compound, symmetry, system, method, remark, result
Au2Sr2Ge3, "Cmcm, #63", -, r²SCAN-L, -, computed VBM–CBM gap 0.00 eV
BiInRbH, "R3m, #160", "substitutional Te impurity at the Bi site, 1-in-8 replacement", LDA, doubtful, net magnetic moment of the simulation cell (spin only) 0.001 μ_B; largest local magnetic moment (spin contribution) 0.000 μ_B
2H-AlCuO2, "P63/mmc, #194", "substitutional Tl impurity at the Al site, 1-in-18 replacement", r²SCAN+rVV10, -, substitution energy E_sub 8.55 eV
Ga2AgSc8, "C2/m, #12", -, HSE12, -, "near-Fermi-level density of states (DOS, window half-width ≈ 0.4 eV) 0.645 states/eV per atom"
PtSn2S4Se2, "Cm, #8", "two-dimensional (2D) nanosheet, 1-layer", rVV10, -, m_h* (harmonic average over directions) 0.411 mₑ
CuCo3, "P4/mmm, #123", "(110) facet, 7.0 Å slab", PET-OMat-S (machine-learned potential), -, γ_surf 2.28 J m⁻²
GaIr2Ti, "I4/mmm, #139", "(100) facet, 4.1 Å slab", r2SCAN, -, "near-Fermi-level density of states (DOS, window half-width ≈ 0.2 eV) 0.410 states/eV per atom"
CrAs2, "C2/m, #12", "(100) facet, 3.8 Å slab", PBEsol, -, "near-Fermi-level density of states (DOS, window half-width ≈ 0.2 eV) 0.511 states/eV per atom; spin polarization near E_F 37.10 %; largest local magnetic moment (spin contribution) 1.889 μ_B"
Zn6Te5S, "P31m, #157", -, r2SCAN, -, m_h* (harmonic average over directions) 0.293 mₑ; alloy formation enthalpy from the P63mc parent compounds ZnTe and ZnS 21.14 meV per atom
GaCrAg2O4, "C2/m, #12", "neutral vacancy on the Ag sublattice, 32-site supercell", PBEsol+DMFT, -, largest local d moment surviving at long times in the paramagnet 2.909 μ_B; maximum equal-time d-shell moment 3.064 μ_B
Ta2ZnN4, "Fd-3m, #227", "neutral vacancy on the Zn sublattice, 28-atom supercell, referenced to the pure elements", r2SCAN, -, defect formation enthalpy ΔH_f 5.10 eV
Al4GaP4As, "Cm, #8", -, PBEsol, -, average volume per atom 20.9 A^3/atom
Al3GaHf2, "R-3m, #166", "substitutional Mn impurity at the Hf site, 1-in-8 replacement", LDA, -, "near-Fermi-level density of states (DOS, window half-width ≈ 0.4 eV) 0.402 states/eV per atom; spin polarization near E_F -2.56 %; net magnetic moment of the simulation cell (spin only) 2.68 μ_B; largest local magnetic moment (spin contribution) 2.942 μ_B"
Ag3RbBr6, "P1, #1", -, PBEsol, -, a 7.126 angstrom; lattice parameter b 7.134 angstrom; lattice constant c 7.228 angstrom
Co3Ir2, "I4/mmm, #139", "(110) facet, 7.5 Å slab", GAM, doubtful, vacuum work function 4.81 eV
Hg4CdS4Te, "I-4m2, #119", -, PET-OMat-S (machine-learned potential), -, average volume per atom 28.6 A^3/atom
GaPdHf4, "P4/mcc, #124", "substitutional Ag impurity at the Pd site, 1-in-4 replacement", r2SCAN, -, substitution energy E_sub 1.73 eV
HfSnO4, Pmn21, "La substituting for Hf, 1 in 4", HSE06, -, computed largest energy gap near the Fermi level 3.580 eV; computed energy of the lowest unoccupied state relative to the highest occupied state 0.000 eV
Ga2Zn2Ca2Sr, "R-3m, #166", "(11-20) facet, 11.2 Å slab", PBEsol, -, γ_surf 0.92 J m⁻²
Cs4La4Se3STe4, "R3m, #160", -, SG4, -, E_f -1.58 eV/atom
Al7Ni4Co3, "Pm, #6", "neutral interstitial C, 28-atom supercell, referenced to the pure elements", r²SCAN+rVV10, -, defect formation enthalpy ΔH_f 3.01 eV
Mg3PtAu2, P4/mmm, "(101) surface, 9.1 Å film", rev-vdW-DF2, doubtful: it includes the strain energy of another functional's geometry, γ_surf 1.36 J m⁻²
ScCaSe2, "P4/nmm, #129", "(100) facet, 9.9 Å slab", PBEsol, doubtful, "near-Fermi-level density of states (DOS, window half-width ≈ 0.2 eV) 0.585 states/eV per atom"
SrMgNiGa, R3m, "(11-20) surface, 8.5 Å film", HSE12s, -, computed VBM–CBM gap 0.00 eV